DFT results

dielectric-dependent PBE0 predicts that amorphous Si0.9Dy0.1O1.95 on monolayer WS2 (remark: a learned potential made the glass; this method failed its lab check; 4f levels left out) has a calculated band-gap energy of the gate insulator of 8.868 eV. r2SCAN+rVV10 with HSE06 band edges gives C2/m BiS2(10-1) on Pnma SrHfO3(010) a band offset VBM(film) − VBM(substrate) of 1.96 eV. r2SCAN+rVV10 predicts that tetragonal AgInS2 (101) on cubic RbH (110) has a work of separation W_sep of 0.71 J/m2, a shortest distance across the interface of 1.71 angstrom and a potential step due to the interface dipole of 1.95 eV. r2SCAN with HSE06 band edges predicts that the crystalline HfMoN2/amorphous HfO2 interface, with 7 O/nm² at the interface (remark: a learned potential made the glass; doubtful) has a Schottky barrier height for holes of 2.783 eV. HSE gives AgInS2 (space group I-42d) a calculated energy gap including spin-orbit interaction of 1.46 eV. Experimentally, it has a band gap of 1.88 eV (chalcopyrite, 300 K, direct). r2SCAN+rVV10 gives HfSeS on Mo0.25W0.75Se2 a binding energy Eb of 15.57 meV/Å², an interlayer distance of 3.42 angstrom and an interface dipole barrier of 0.053 eV. r2SCAN+rVV10 with HSE06 band edges gives cubic InAs (110) covered by cubic ZnS (110) a band offset VBM(film) − VBM(substrate) of -1.43 eV and a band offset CBM(film) − CBM(substrate) of 1.69 eV. r2SCAN+rVV10 predicts that C49 ZrSi2 (021) on cubic MgAl2O4 (110) (remark: this method failed a lab check: work of separation) has a work of separation W_sep of 1.11 J/m2. r²SCAN predicts that amorphous Sc2Zr2O7 on GaAs (remark: a learned potential made the glass; this method failed its lab check) has an insulator density of 4.495 g/cm^3 and a high-frequency dielectric constant of the insulator of 4.318. r2SCAN with HSE06 band edges gives GdB6 in contact with 6H-SiC (0001) (remark: this method failed its lab check; 4f levels left out) a Schottky barrier height for electrons of 0.17 eV and a Schottky barrier height for holes of 2.74 eV. r2SCAN+rVV10 predicts that P-6m2 WN(10-10) on C2/m BiS2(10-1) has a shortest distance across the interface of 2.33 angstrom and a potential step due to the interface dipole of 0.18 eV. r²SCAN predicts that Co-for-Ni substitution at the NiGe/Ge interface, NiGe(001) ∥ Ge(001) (1.03×10¹⁴/cm²) (remark: the Fermi level reaches a band edge; an idealized interface; this method failed its lab check) has an electron Schottky barrier height of 0.38 eV and a p-type SBH of -0.03 eV. r2SCAN+rVV10 predicts that orthorhombic GeSe (001) on tetragonal Ga2AsP (100) [zincblende (110)] has a work of separation W_sep of 0.62 J/m2, a shortest distance across the interface of 2.43 angstrom and a potential step due to the interface dipole of -0.49 eV. r2SCAN+rVV10 with HSE06 band edges predicts that Fm-3m Al(100) on R-3m KNdS2(10-14) (remark: this method failed a lab check: a barrier's change between two metals on one substrate; 4f levels left out) has a Schottky barrier height for electrons of 0.87 eV and a Schottky barrier height for holes of 2.20 eV. r2SCAN+rVV10 predicts that A15 Cr3Si (100) on Ruddlesden-Popper Ba2ZrS4 (001) (remark: this method failed a lab check: work of separation) has a work of separation W_sep of 1.50 J/m2. r2SCAN+rVV10 predicts that In(101) on TaN-ended TaN(11−21) (ε-TaN structure) has a work of separation W_sep of 1.78 J/m2, an adhesion work (no more than twice the surface energy of the metal) of 1.03 J/m2, a contact angle of 0 degrees and an interfacial distance of 2.29 angstrom. HSE06+SOC predicts that the Zn0.125Mg0.875S0.625Te0.375–Zn0.8125Cd0.1875Se0.1875Te0.8125 heterointerface (substrate: GaSb(001)) has a band offset CBM(second layer) − CBM(first layer) of -0.270 eV, a band offset VBM(first layer) − VBM(second layer) of -0.797 eV, a calculated Eg(first layer) of 2.733 eV and a calculated Eg(second layer) of 1.665 eV. r2SCAN+rVV10 gives fcc Ac (111) on orthorhombic BeSiN2 (010) (remark: this method failed a lab check: work of separation) a work of separation W_sep of 2.31 J/m2. r²SCAN predicts that P in place of As at the interface of TiN(001) on In0.5Ga0.5As(001) (1.44×10¹⁴ per cm²) (remark: the Fermi level reaches a band edge; an idealized interface; this method failed its lab check on Si and Ge) has an electron Schottky barrier height of -0.28 eV and a p-type SBH of 0.57 eV. r2SCAN+rVV10 predicts that orthorhombic MoP2 (021) on tetragonal La2Pd2O5 (111) has a shortest distance across the interface of 1.62 angstrom and a potential step due to the interface dipole of 1.06 eV. r²SCAN gives MgAg in contact with H-terminated diamond (100) an interface energy of 1.07 J/m2. r2SCAN+rVV10 with HSE06 band edges predicts that a hexagonal PtSn (10-10) contact to trigonal La2O3 (0001) (remark: this method failed a lab check: a barrier's change between two metals on one substrate) has a Schottky barrier height for electrons of 2.37 eV and a Schottky barrier height for holes of 2.90 eV. r2SCAN with HSE06 band edges predicts that RhPb2 in contact with CdSe (10-10) (remark: this method failed its lab check) has a Schottky barrier height for electrons of 0.04 eV and a Schottky barrier height for holes of 1.38 eV. r2SCAN+rVV10 with HSE06 band edges gives the ML WSe2/TiN (100) interface (remark: this method failed a lab check: a barrier's change between two contacts, against spectra) a Schottky barrier height for electrons of 0.186 eV and a Schottky barrier height for holes of 1.564 eV.